Computed values

r2SCAN gives ordered BaZn$_{0.5}$Cd$_{0.5}$ (Imm2) a density ρ of 5.471 g cm⁻³, a mean distance to the closest neighbouring atom of 3.158 Å and a mean distance between the cadmium site and the 2 closest atoms of 2.723 Å.

RPA@r2SCAN gives copper gallium sulfide (CuGaS$_{2}$) (R3m) an energy difference ΔE with respect to the P-4m2 ordered configuration of 104.3 meV atom⁻¹.

HISS gives C10H8As3O6Ta (C2) an average electron effective mass of 0.95 m_0.

r2SCAN predicts that Mg4GaPb (R-3m) has a N(E) within ~0.4 eV of E$_{F}$ of 0.344 states/eV per atom and an energy difference ΔE with respect to the P4/mmm ordered configuration of -1.664 meV atom⁻¹.